Computed values

| Crystal | Symmetry | Case | Method | Remark | Substitution energy [eV] |
|---|---|---|---|---|---|
| Ga₆P₃Sb₂As | P1, no. 1 | Cd-on-Ga substitution (site 1 of 3), 1 out of 18 | DFT (PBE) | doubtful | 0.88 |
| ordered Mg₀.₂₅Cd₀.₂₅Zn₀.₅S | R3m, no. 160 | Al-on-Zn substitution (site 2 of 2), 1 out of 8 | optB88-vdW | doubtful | 0.56 |
| ordered Sn₁.₅GeSi₀.₅N₄ | Pm, no. 6 | Sb-on-Sn substitution (site 3 of 3), 1 out of 9 | PET-OMat-S (machine-learned potential) | - | 1.36 |
| ordered Zr₀.₅Ti₀.₅Si₂ | F222, no. 22 | Hf-on-Zr substitution, 1 out of 6 | DFT (r2SCAN) | - | 0.07 |
| PtPdSi₂ | Pmn2₁, no. 31 | Ni-on-Pd substitution, 1 out of 8 | SevenNet-l3i5 (machine-learned potential) | - | 0.16 |
| ordered InTe₀.₅Se₀.₅ | P6₃mc, no. 186 | Sn-on-In substitution (next to 1 In and 3 Se), 1 out of 16 | PET-OMat-S+D3(BJ) (machine-learned potential) | - | 0.75 |
| Hf₂Zr₂N₃ | R3m, no. 160 | Nb-on-Hf substitution (6-fold site), 1 out of 8 | DFT (r2SCAN) | doubtful: it includes the strain energy of another functional's geometry | 1.54 |
| Ti₂HfCN₂ | P3̄m1, no. 164 | Mo-on-Ti substitution, 1 out of 8 | MACE-MPA-0 (machine-learned potential) | - | 2.01 |
| Y₂NP | R3̄m, no. 166 | La-on-Y substitution, 1 out of 14 | DFT (PBE) | doubtful: it includes the strain energy of another functional's geometry | 0.82 |
| Au2InGa2 | P63/mmc | Al substituting for In, 1 in 6 | DFT (PBE) | - | -0.10 |
| Ga3AlN4 | P3m1 | Ge substituting for Al, 1 in 4 | DFT (PBEsol) | - | 4.11 |
| B₃BiAsSb | P3m1, no. 156 | Se-on-As substitution, 1 out of 4 | PBEsol+D3(BJ) | doubtful: it includes the strain energy of another functional's geometry | 1.24 |
| TaSiC₂ | P3m1, no. 156 | vanadium-on-Si substitution, 1 out of 9 | PET-MAD-S 1.6 (machine-learned potential) | - | -0.25 |
| AlTlS₂ | P6₃/mmc, no. 194 | In-on-Al substitution, 1 out of 8 | optB88-vdW | doubtful: it includes the strain energy of another functional's geometry | 1.67 |
| LiF | - | S-on-F substitution, 1 out of 16 | SevenNet-l3i5 (machine-learned potential) | - | 6.28 |
| ordered BaZr₀.₅Ti₀.₅O₃ | Fm3̄m, no. 225 | Cl-on-O substitution, 1 out of 24 | DFT (r2SCAN) | doubtful | 4.03 |
| ordered YTiGe₀.₅Si₀.₅ | P4mm, no. 99 | Al-on-Ge substitution, 1 out of 4 | DFT-LDA | - | 1.79 |
| BeZn₄SeTe₄ | Cm, no. 8 | Al-on-Zn substitution (site 4 of 4), 1 out of 12 | MACE-MPA-0 (machine-learned potential) | - | 0.49 |
| InAl₂N₃ | Cm, no. 8 | O-on-N substitution (site 2 of 6), 1 out of 18 | SevenNet-0 (machine-learned potential) | - | -2.97 |
| Ba2ZrNbO6 | P4/mmm | F substituting for O (next to 2 Nb), 1 in 24 | DFT (PBE) | - | 0.64 |
| In₃P₂Sb | P3m1, no. 156 | Te-on-P substitution (site 1 of 2), 1 out of 8 | MACE-MPA-0+D3(BJ) (machine-learned potential) | - | 0.06 |
| Ge₆SiC | P3m1, no. 156 | In-on-Ge substitution (site 3 of 6), 1 out of 24 | DFT (r2SCAN) | - | 0.96 |
| GeSSe | - | Cl-on-S substitution in a sheet, 1 out of 12 | PET-OMat-S (machine-learned potential) | - | -1.17 |
| ordered Cu₂Sb₀.₅As₀.₅ | P4mm, no. 99 | P-on-As substitution, +2.25% biaxial strain in the (001) plane, 1/4 doping | MACE-MPA-0 (machine-learned potential) | - | 0.15 |
| GeSi₂N₄ | Pm, no. 6 | O-on-N substitution (site 2 of 8), 1 out of 16 | SevenNet-0 (machine-learned potential) | - | -1.61 |
| V₅S₄ | I4/m, no. 87 | N-on-S substitution, 1 out of 12 | DFT (PBEsol) | - | 1.03 |
| TiNb2N3 | P21/m | Bi substituting for Ti, 1 in 4 | DFT (PBEsol) | - | 7.77 |
| IrPtNi2Si4 | Pm | Ag substituting for Ni (site 2 of 2), 1 in 8 | DFT (r2SCAN) | - | 2.07 |
| C14 HfOs₂ | - | Ta-on-Hf substitution, 1 out of 12 | MACE-MPA-0 (machine-learned potential) | - | 0.92 |
| GeSi₃C₃Sn | P3m1, no. 156 | Sb-on-Ge substitution, 1 out of 4 | DFT (r2SCAN) | - | 1.77 |
| PdNi₃Si₄ | Pm, no. 6 | Fe-on-Ni substitution (site 3 of 3), 1 out of 12 | MACE-MPA-0 (machine-learned potential) | - | 0.26 |
| lautite (CuAsS) | - | Ge-on-As substitution, 1 out of 8 | PET-MAD-S 1.6 (machine-learned potential) | - | -0.17 |